Calculated properties

Formula  Symmetry  System  Functional  Remark  Result
InGaZnO₄  P2/m, #10  vanadium dopant on a Ga site, Ga and Zn ordered in rows, charge +1, spin 1/2, about Cs symmetry, nucleus: In with 6 O at 2.14 to 2.22 Å, 3.63 Å from the atom with the most spin, mean of 2 alike  HSE06  the sign means little, as η is near 1  quadrupolar coupling constant CQ of ¹¹⁵In 149 MHz; EFG asymmetry (Vxx − Vyy)/Vzz 0.90
bixbyite In₂O₃  Ia-3, #206  C-vacancy pair (C_{O}–V_{O}), charge +1, spin 1/2, about C1 symmetry, nucleus: In with 4 O at 2.06 to 2.30 Å and 1 C at 2.12 Å, 2.12 Å from the atom with the most spin  DD-PBE0 on HSE06 geometries  this charge is never the stable one  quadrupolar coupling constant CQ of ¹¹⁵In -337 MHz; ∫(ρ↑ − ρ↓) dV over the atom's Voronoi cell -0.005 electrons